Calculations on the Ag_i defect in Lu2Mo4O15 (P21/c, No. 14) with the study of a defect (r²SCAN, against HSE06's band edges) yield a defect's formation energy in mid-gap, under the growth that favours it of 0.23 eV and an interstitial's formation energy in mid-gap, from its element of 0.23 eV. Calculations on the As_i defect in rhombohedral beta-CCuNS with the study of a defect (r²SCAN, against HSE06's band edges) yield a defect's formation energy in mid-gap, under the growth that favours it of 2.71 eV and an interstitial's formation energy in mid-gap, from its element of 2.32 eV. With the study of a defect (r²SCAN+rVV10, against HSE06's band edges), we obtain for interstitial Na in trigonal Te (P3121) a defect's formation energy in mid-gap, under the growth that favours it of 1.20 eV and an interstitial's formation energy in mid-gap, from its element of -0.68 eV. Calculations on Ni on Si's site in Cu2ZnSiTe3S (Cm) with the study of a defect (r²SCAN, against HSE06's band edges) yield a defect's formation energy in mid-gap, under the growth that favours it of 1.08 eV and a defect's formation energy in mid-gap on its cheapest site, under the growth that favours it of 1.08 eV. Calculations on the Ni_i defect in Ag2HgSe4Si (I-42m, No. 121) with the study of a defect (r²SCAN+rVV10, against HSE06's band edges) yield a defect's formation energy in mid-gap, under the growth that favours it of 1.31 eV and an interstitial's formation energy in mid-gap, from its element of 0.88 eV. With the study of a defect (r²SCAN, against HSE06's band edges), we obtain for interstitial Ni in Mg2ZnO3 (P-3m1) a defect's formation energy in mid-gap, under the growth that favours it of 4.17 eV and an interstitial's formation energy in mid-gap, from its element of 4.17 eV. With the study of a defect (r²SCAN+rVV10, against HSE06's band edges), we obtain for the Mg_i defect in BiSbTe3 (R3m, No. 160) a defect's formation energy in mid-gap, under the growth that favours it of 1.01 eV and an interstitial's formation energy in mid-gap, from its element of -0.83 eV. With the study of a defect (r²SCAN, against HSE06's band edges), we obtain for I on Te's site in Zn3TeS2 (Cc) a defect's formation energy in mid-gap, under the growth that favours it of 0.29 eV. With the study of a defect (r²SCAN, against HSE06's band edges), we obtain for the Tl_Cd defect in BeCd3O4 (Pmn21, No. 31) a defect's formation energy in mid-gap, under the growth that favours it of -0.73 eV and a defect's formation energy in mid-gap on its cheapest site, under the growth that favours it of -0.73 eV. Calculations on the N_i defect in Ag2In2S5Zn (Cm, No. 8) with the study of a defect (r²SCAN, against HSE06's band edges) yield a defect's formation energy in mid-gap, under the growth that favours it of 3.69 eV and an interstitial's formation energy in mid-gap, from its element of 2.66 eV. Calculations on the Zn_Al defect in wurtzite AlN with the study of a defect (r²SCAN, against HSE06's band edges, with one trapped carrier's self-interaction removed) yield a defect's formation energy in mid-gap, under the growth that favours it of 1.13 eV. Calculations on the F_O defect in ordered Hf0.875Zr0.125O2 (P-1, No. 2) with the study of a defect (r²SCAN, against HSE06's band edges, with one trapped carrier's self-interaction removed) yield a defect's formation energy in mid-gap, under the growth that favours it of -1.41 eV. Calculations on interstitial N in Cd2GeSiP4 (I-4) with the study of a defect (r²SCAN, against HSE06's band edges) yield a defect's formation energy in mid-gap, under the growth that favours it of 3.02 eV and an interstitial's formation energy in mid-gap, from its element of 1.19 eV. Calculations on the Li_Cd defect in β-CdP2 with the study of a defect (r²SCAN, against HSE06's band edges) yield a defect's formation energy in mid-gap, under the growth that favours it of 0.33 eV and a defect's formation energy in mid-gap on its cheapest site, under the growth that favours it of 0.33 eV. Calculations on interstitial Cu in wolframite InTaO4 (P2/c) with the study of a defect (r²SCAN, against HSE06's band edges, with one trapped carrier's self-interaction removed) yield a defect's formation energy in mid-gap, under the growth that favours it of 1.86 eV and an interstitial's formation energy in mid-gap, from its element of 1.86 eV. Calculations on the Co_Ni defect in Mg2Ni3O8 (C2/m, No. 12) with the study of a defect (r²SCAN, against HSE06's band edges) yield a defect's formation energy in mid-gap, under the growth that favours it of 0.16 eV. With the study of a defect (r²SCAN, against HSE06's band edges), we obtain for the Mo_Ti defect in Mg2O8Ti3 (P63mc, No. 186) a defect's formation energy in mid-gap, under the growth that favours it of -0.93 eV. With the study of a defect (r²SCAN+rVV10, against HSE06's band edges), we obtain for the Al_i defect in monoclinic GeP (C2/m, No. 12) a defect's formation energy in mid-gap, under the growth that favours it of 2.58 eV and an interstitial's formation energy in mid-gap, from its element of 1.16 eV. With the study of a defect (r²SCAN, against HSE06's band edges, with one trapped carrier's self-interaction removed), we obtain for the In_Mg defect in B1 MgSe a defect's formation energy in mid-gap, under the growth that favours it of 0.38 eV. With the study of a defect (r²SCAN, against HSE06's band edges), we obtain for the N_i defect in ordered In0.5GaAl0.5O3 (C2/c, No. 15) a defect's formation energy in mid-gap, under the growth that favours it of 5.76 eV and an interstitial's formation energy in mid-gap, from its element of 4.73 eV. Calculations on the Li_Ga defect in BiGa2P (I-42d, No. 122) with the study of a defect (r²SCAN, against HSE06's band edges) yield a defect's formation energy in mid-gap, under the growth that favours it of 1.33 eV. With the study of a defect (r²SCAN, against HSE06's band edges), we obtain for the Na_i defect in Cd5O6Zn (C2/m, No. 12) a defect's formation energy in mid-gap, under the growth that favours it of 0.86 eV and an interstitial's formation energy in mid-gap, from its element of -0.16 eV. With the study of a defect (r²SCAN, against HSE06's band edges, with one trapped carrier's self-interaction removed), we obtain for the V_Ba defect in BaGe2O5 (Cmce, No. 64) a defect's formation energy in mid-gap, under the growth that favours it of 2.17 eV. Calculations on the Ag_Cd defect in ordered CdSe0.25S0.75 (Pmn21, No. 31) with the study of a defect (r²SCAN+rVV10, against HSE06's band edges, with one trapped carrier's self-interaction removed) yield a defect's formation energy in mid-gap, under the growth that favours it of 0.75 eV.